First-principles data

According to PBEsol, Ca3GeO5 in P-43m (-1.5% biaxial strain in the (001) plane) has an E<sub>strained</sub> − E<sub>unstrained</sub> of 1.976 meV per atom and a mean in-plane stress σ<sub>∥</sub> (positive = tensile) of -1.394 GPa. At the PET-MAD-S 1.6+D3(BJ) (machine-learned potential) level, BaNb2O6 in Pmma (-0.8% biaxial strain in the (010) plane) shows an E<sub>strained</sub> − E<sub>unstrained</sub> of 1.799 meV per atom and a mean in-plane stress σ<sub>∥</sub> (positive = tensile) of -2.632 GPa. At the r2SCAN+D3(BJ) level, indium monoselenide (InSe) in No. 12 (+2% [100] uniaxial strain, lateral dimensions fixed) (remark: doubtful: it relaxed to a cell whose proportions differ from the given one's by over 8%) shows an E<sub>strained</sub> − E<sub>unstrained</sub> of 3.825 meV per atom and a uniaxial tensile stress (negative in compression) of 2.248 GPa. According to r2SCAN, LaAgW2O8 in I-4 (+0.5% uniaxial strain along [110]) has an E<sub>strained</sub> − E<sub>unstrained</sub> of 0.057 meV per atom and a uniaxial tensile stress (negative in compression) of 0.446 GPa.